Computed values

1. Ag at the Cu(111)/α-Al₂O₃(0001) coincidence interface with Al-terminated α-Al₂O₃, lowest-energy site, one solute atom per 0.72 nm², 13:4 surface unit cell match, twist angle 13.9°, Al₂O₃ strain -4.2% and -4.2%: r²SCAN (remark: an idealized interface, with no sites tried inside the Al2O3) distance from the Ag solute to the nearest Cu atom 2.62 angstrom, distance from the Ag solute to the nearest O atom 3.27 angstrom, distance from the Ag solute to the nearest Al atom 3.41 angstrom, Bader charge of the Ag solute 0.00 e, Voronoi volume VV of solute Ag 15.7 Å3